PBEsol on r2SCAN+rVV10 geometries gives Ruddlesden-Popper Sr2TiO4 with Sr-site Pb substitution (x = 4/4 per formula unit) (lowest arrangement found, stress-free, space group P21/m, the ideal Ruddlesden-Popper cell's axes a ≤ b) (remark: not checked against measurements) a mean Z*_aa(Ti) of 6.44 e, an average Z*_bb(Ti) of 5.71 e, a mean cc component of the Born effective charge tensor of Ti of 5.19 e, a mean Z*_aa(O) of -3.15 e, an average Z*_bb(O) of -2.74 e and a mean cc component of the Born effective charge tensor of O of -2.83 e. PBEsol on r2SCAN+rVV10 geometries predicts that Hf-doped rutile TiO2 (1 Hf replacing Ti in 8 formula units) (Cm phase, epitaxially strained in the (110) plane to match RuO2, ideal rutile parent axes ordered a ≤ b) (remark: not checked against measurements; for one orientation of the dopants; its symmetry isn't settled) has a mean Z*_aa(Ti) of 6.33 e, an average Z*_bb(Ti) of 6.33 e, a mean cc component of the Born effective charge tensor of Ti of 7.26 e, a mean Z*_aa(Hf) of 6.11 e, an average Z*_bb(Hf) of 6.11 e and a mean cc component of the Born effective charge tensor of Hf of 6.91 e. PBEsol on r2SCAN+rVV10 geometries gives rutile TiO2 with 4 Al for Ti and 2 O vacancies in 16 formula units (lowest arrangement found, stress-free, space group C2/m, the ideal rutile cell's axes a ≤ b) (remark: not checked against measurements) a mean Z*_aa(Ti) of 4.68 e, an average Z*_bb(Ti) of 4.57 e, a mean cc component of the Born effective charge tensor of Ti of 6.37 e, a mean Z*_aa(Al) of 3.79 e, an average Z*_bb(Al) of 3.87 e and a mean cc component of the Born effective charge tensor of Al of 3.43 e. PBEsol on r2SCAN+rVV10 geometries predicts that anatase TiO2 with 1 Pb for Ti and 2 F for O in 8 formula units (lowest arrangement found, stress-free, space group P-42m, the ideal anatase cell's axes a ≤ b) (remark: not checked against measurements) has a mean Z*_aa(Ti) of 6.22 e, an average Z*_bb(Ti) of 6.22 e, a mean cc component of the Born effective charge tensor of Ti of 5.66 e, a mean Z*_aa(Pb) of 3.01 e, an average Z*_bb(Pb) of 3.01 e and a mean cc component of the Born effective charge tensor of Pb of 3.90 e.